{"formula": "4H-SiC", "sg": "P63mc, hexagonal", "case": "Mg replacing C (Mg(C)), 4H structure, magnesium shifted off the quasicubic carbon site to an interstitial-like position next to the vacancy, 1×10²⁰ defects per cm³ in the +4 charge state, ignoring scattering by free carriers", "xc": "HSE06 (partly with r2SCAN force constants) + T-matrix and Boltzmann transport", "remark": "the same calculation in r2SCAN missed its lab check on dopants that give free carriers; from a small supercell, whose images affect the defect strongly; rough, as an atom is too loosely held to be harmonic", "mean phonon-defect scattering rate from the mass change alone (2 THz) [ns⁻¹]": 0.014, "mean phonon-defect scattering rate from the mass change alone (3 THz) [ns⁻¹]": 0.074, "mean phonon-defect scattering rate from the mass change alone (4 THz) [ns⁻¹]": 0.25, "mean phonon-defect scattering rate from the mass change alone (6 THz) [ns⁻¹]": 1.8, "mean phonon-defect scattering rate from the mass change alone (8 THz) [ns⁻¹]": 8.9, "mean phonon-defect scattering rate from the mass change alone (12 THz) [ns⁻¹]": 8.1}